We ran rev-vdW-DF2 on neutral calcium on the rhodium site (site 4 of 4) in intermetallic Ca₃Rh₈In [Cm, monoclinic] (36 atoms/cell) and found that its D(E) averaged from about 0.4 eV below to about 0.4 eV above E_F is 0.970 states/eV per atom.

When bismuth incorporated on the niobium sublattice in fergusonite YNbO₄ [C2/c, monoclinic] (on 1 of 4 sublattice sites) is calculated with SevenNet-0+D3(BJ) (machine-learned potential), the energy of substitution is 6.55 eV.